DFT results

formula, symmetry, method, atomic volume [Å^3/atom]
2H-vanadium diselenide, -, r²SCAN+rVV10, 20.6
HfPbO₄, No. 109, r²SCAN, 13.3